First-principles data

- α-cristobalite SiO2(101) with 4.9 single silanols per nm², band of the O-H stretch of weakly hydrogen-bonded OH bonded to Si (4 modes per cell) at the reacting site after the step O-H* + MoOCl4 → O-MoOCl3* + HCl, 1.6 nm² cell: rev-vdW-DF2 (remark: the product may have lower forms) avg. bond length (stretching bonds) 0.975 angstrom
- β-Si3N4(0001) with 6.0 NH2 and 6.0 NH per nm², band of the antisymmetric Hf-N stretch of NH2 bonded to Hf (mixed with the motion of the slab's own bonds; the higher in wavenumber of 2 such; one mode per cell) at the reacting site after the step N-H* + N-Hf(NH2)3* → (N)2Hf(NH2)2* + NH3 (earlier: HfCl4 binds at N-H and loses Cl as HCl, then NH3 replaces the grafted group's Cl with NH2, releasing HCl (three times)), 1.5 nm² cell: rev-vdW-DF2 (remark: the product may have lower forms) avg. bond length (stretching bonds) 2.106 angstrom
- In2O3(111) (bixbyite, hydroxylated, 3.4 bridging OH/nm²), band of the O-H stretch of hydrogen-bonded OH bonded to three In (one mode per cell) at the reacting site after the step O-H* + HfCl4 → O-HfCl3* + HCl, cell covering 1.8 square nanometres: DFT-PBEsol (remark: the product may have lower forms) avg. bond length (stretching bonds) 0.994 angstrom
- hydroxylated monoclinic ZrO2(-111), with 4.5 bridging OH per nm², band of the Hf-O stretch of OH bonded to Hf and Zr (mixed with the bend of OH bonded to Hf and Zr; Hf-O stretch of O bonded to Hf and two Zr; one mode per cell) at the reacting site after the step O-H* + HfCl4 → O-HfCl3* + HCl, 1.3 nm² cell: r2SCAN+rVV10 (remark: the product may have lower forms) avg. bond length (stretching bonds) 2.062 angstrom, longitudinal Cartesian force constant between the bonded atoms 10.5 eV/Å²
- Ru(0001) with a (2×2) O adlayer at quarter-monolayer coverage in hcp hollows, band of the C-H stretch of CH2 bonded to C and two Ru (the lower in wavenumber of 2 such; one mode per cell) at the reacting site after the step ZnEt2 → ZnEt* + Et*, cell covering 1.0 square nanometres: rev-vdW-DF2 (remark: the product may have lower forms) avg. bond length (stretching bonds) 1.128 angstrom
- Si(100)-(2×1), with one H on each dimer atom, band of the C-C stretch of CH3 bonded to C (mixed with the N-C stretch of CH2 bonded to C and N; Si-N stretch of N bonded to two C and Si; the lower in wavenumber of 2 such; one mode per cell) at the reacting site after the step Si-H* + Hf(NEtMe)4 → Si-NEtMe* + HfH(NEtMe)3, 1.2 nm² cell: rev-vdW-DF2 (remark: the product may have lower forms) avg. bond length (stretching bonds) 1.526 angstrom
- hydroxylated α-Al2O3(0001), with 15.3 bridging OH per nm², band of the O-H stretch of hydrogen-bonded OH bonded to two Al (one mode per cell) at the reacting site before the step O-H* + Si(nPr)Cl3 → O-Si(nPr)Cl2* + HCl, 1.4 nm² cell: rev-vdW-DF2 avg. bond length (stretching bonds) 0.986 angstrom
- amorphous InGaZnO4 with 6.9 OH per nm², band of the In-O stretch of OH bonded to Ga and In (mixed with the skeletal bend at OH bonded to Ga and In; skeletal bend at Mo bonded to Cl and four O; one mode per cell) at the reacting site before the step O-H* + O-MoO2Cl* → (O)2MoO2* + HCl (earlier: MoO2Cl2 binds at O-H and loses Cl as HCl), 1.2 nm² cell: r2SCAN+rVV10 (remark: one small patch, and a learned potential made the glass) avg. bond length (stretching bonds) 2.171 angstrom, longitudinal Cartesian force constant between the bonded atoms 5.3 eV/Å²
- bare molybdenum (110) substrate, band of the symmetric Mo-C stretch of CH3 bonded to three Mo (mixed with the rock of CH3 bonded to three Mo; one mode per cell) at the reacting site before the step Me* → CH2* + H* (earlier: Me is adsorbed alone), cell covering 1.1 square nanometres: rev-vdW-DF2 avg. bond length (stretching bonds) 2.342 angstrom